Simulation summary

r2SCAN meta-GGA run on Sc9HfAl2 in P4/mmm, tetragonal finished: C11 = 91.8 GPa, C12 = 52.2 GPa, C13 = 49.5 GPa, C33 = 101 GPa, C44 = 55.8 GPa, C66 = 53.5 GPa
r2SCAN meta-GGA run on CoCrN2 in I-42d, tetragonal finished: minimum Cr–N interatomic distance = 1.84 Å, minimum Co–N interatomic distance = 1.94 Å
GW (G0W0@r2SCAN+U) run on IrF4 in Fdd2 finished: theoretical band-gap energy = 3.64 eV
r2SCAN meta-GGA run on Zr6GeAs3P2 in C2/m, monoclinic finished: absorptive part ε2 of the interband dielectric function averaged from 800 to 2500 nm = 28
r2SCAN+rVV10 shifted to the HSE06 gap run on alpha-Mg3Sb2 finished: long-wavelength index of refraction = 3.40, ε_inf = 11.6, real refractive index (589 nm) = 4.40, long-wavelength refractive-index anisotropy = 0.196, refractive-index anisotropy at 589 nm = 0.712, optical absorption edge at 1 μm⁻¹ (direct transitions only) = 1.93 eV
r2SCAN meta-GGA run on Fe4Rh in R-3m, rhombohedral finished: mean Fe Bader volume = 11.4 Å^3, mean Rh Bader volume = 16.7 Å^3
r2SCAN meta-GGA run on AgAuIn4 in P4/mmm, tetragonal finished: In 5p orbital occupancy per atom = 2.0, DOS-weighted average of E − EF over occupied In 5p states = -3.39 eV
r2SCAN+rVV10 run on Cs2PbCdBr6 in Fm-3m, cubic finished: theoretical band-gap energy = 2.23 eV
r2SCAN meta-GGA run on SrGaO(BO3) in Pbam, orthorhombic (remark: elastically unstable) finished: C44 = 19.0 GPa, C55 = -0.7 GPa, C66 = 16.2 GPa
r2SCAN meta-GGA run on Ca2Rh4Sn3Sb in P-4m2, tetragonal finished: ratio of absorption cross-section to particle volume for a small sphere suspended in water at wavelengths of 400 to 700 nm = 28 μm²/μm³, ratio of absorption cross-section to particle volume for a small sphere suspended in water at wavelengths of 700 to 1350 nm = 5.0 μm²/μm³
r2SCAN meta-GGA run on BaCaAl4O8 in Imm2, orthorhombic finished: B0 = 95 GPa
r2SCAN meta-GGA run on Pt7Zn in Fm-3m finished: density of states at the Fermi level = 1.16 per eV per atom
r2SCAN meta-GGA run on CuAs2O6 in C2/c, monoclinic (remark: elastically unstable) finished: mass per unit volume = 4.48 g/cc
r2SCAN meta-GGA run on CrRh3S4 in P-43m, cubic finished: average Bader charge of Cr = 1.09 e, average Bader charge of Rh = 0.28 e, average Bader charge of S = -0.49 e
r2SCAN+rVV10 run on Cs2LaLuS4 in P-3m1, trigonal finished: cesium electric field gradient (Vzz) = -16.8 ×10²¹ V/m², quadrupole asymmetry parameter for cesium = 0.00, magnitude of the Cs quadrupole coupling constant = 1.40 MHz, highest nuclear quadrupole resonance frequency of cesium = 0.299 MHz, lanthanum electric field gradient (Vzz) = 2.29 ×10²¹ V/m², quadrupole asymmetry parameter for lanthanum = 0.00
r2SCAN meta-GGA run on Sr2Au6Sn3 in P-62m, hexagonal, 119Sn nuclear gamma resonance (NGR) spectrum finished: Sn Mössbauer shift δ (w.r.t. CaSnO3 or SnO2) = 1.81 mm/s, Sn quadrupole splitting = -0.25 mm/s, tin electric field gradient (Vzz) = 2.64 ×10²¹ V/m², quadrupole asymmetry parameter for tin = 0.95